Computed values

Crystal & System & Method & Remark & Result \\
\hline
Rh self-diffusion along the Σ5 (210)[001] symmetric tilt boundary in fcc Rh & - & DFT (r2SCAN) & this method missed its lab check & formation energy of the Rh vacancy 1.21 eV; formation energy of the Rh self-interstitial 1.21 eV \\
substitutional chlorine impurity (Cl_O) in low-density (5.53 g cm⁻³) amorphous InGaZnO$_{4}$ & oxygen site, original nearest neighbors: Ga 1.86 Å, Zn 1.96 Å, In 2.11 Å & HISS & a learned potential made the glass; not checked against measurements; one site in one model & reaction energy of filling the O vacancy (negative if favourable) (from ½Cl2, charge 0 when empty and +1 when filled, Fermi level at the conduction band minimum) -2.53 eV; reaction energy of filling the O vacancy (negative if favourable) (from ½Cl2, charge +2 when empty and +1 when filled, Fermi level at the conduction band minimum) -3.17 eV \\